{"compound": "dehydrated amorphous SiO2 surface exposing strained silicon atoms and bearing 1.4 free OH groups per square nanometer", "system": "C atom (bonded to 3 H and C; 1.8 Å above the adsorbate-free surface's top heavy atom) of intact adsorbed Hf(MeCp)2Me(OMe), 0.69 nm⁻² coverage", "method": "r2SCAN+rVV10", "remark": "one small patch, and a learned potential made the glass; the surface is metastable, as it has a lower form", "C-H bond distance [Å]": 1.09, "r(C-C) [Å]": 1.49}
{"compound": "clean α-Al2O3(0001) slab", "system": "C atom (bonded to 3 H and S) of intact adsorbed MeSH, 0.73 nm⁻² coverage", "method": "r2SCAN+rVV10", "C-H bond distance [Å]": 1.09, "C-S bond distance [Å]": 1.82, "z coordinate relative to the highest non-hydrogen atom of the slab without adsorbate [Å]": 2.9}
{"compound": "(2×1)-reconstructed Si(100) surface with one Si–NH2 and one Si–H per dimer, all Si–NH2 on the same side of the row", "system": "C atom (in C5H8O2; bonded to 3 H and C; one of 2 alike) of reacted acetylacetone (enol) (inserted into a surface Si-Si bond), 0.85 nm⁻² coverage", "method": "r2SCAN+rVV10", "remark": "other products may be lower", "C-H bond distance [Å]": 1.09, "r(C-C) [Å]": 1.49, "z coordinate relative to the highest non-hydrogen atom of the slab without adsorbate [Å]": 2.3}
{"compound": "hydroxylated monoclinic HfO2 (-111) facet with 2.3 terminal OH and 2.3 μ-OH groups per nm²", "system": "C atom (bonded to 3 H and C) of intact adsorbed BuOH, 0.76 nm⁻² coverage", "method": "r2SCAN+rVV10", "C-H bond distance [Å]": 1.09, "r(C-C) [Å]": 1.52, "z coordinate relative to the highest non-hydrogen atom of the slab without adsorbate [Å]": 2.4}